SiO2(101) (α-cristobalite, 4.9 single silanols/nm²), band of the O-H stretch of OH bonded to Hf and Si (one mode per cell) at the reacting site before the step Hf-O-H* + SiCl4 → Hf-O-SiCl3* + HCl (earlier: HfCl4 binds at O-H and loses Cl as HCl, then H2O replaces the grafted group's Cl with OH, releasing HCl (three times)), 1.6 nm² cell; DFT (PBEsol); mean bond distance of the stretching bonds: 0.982 Å
hydroxylated α-Al2O3(0001) with a bridging OH density of 15.3 nm⁻², band of the O-H stretch of OH bonded to two Al (the lower in wavenumber of 2 such; 7 modes per cell), 1.4 nm² cell; rev-vdW-DF2; mean bond distance of the stretching bonds: 0.972 Å